DFT results

normal spinel magnesium indium sulfide
functional: WC
remark: without LO-TO splitting
highest-frequency Γ mode without LO–TO splitting: 345 cm⁻¹

In2AlGaSe6 (P1)
functional: MACE-MPA-0 (machine-learned potential)
remark: without LO-TO splitting
highest-frequency Γ mode without LO–TO splitting: 378 cm⁻¹